DFT results

Crystal	System	Functional	Remark	Net spin moment (charge state +1) [μB]
substitutional C on the Si site with added F near the SiO2/4H-SiC{0001} interface	at a depth of 0.8 Å in 4H-SiC, measured from interface 1 between its Si face (0001) and SiO2	hybrid DFT (HSE06)	one site in one model	0.00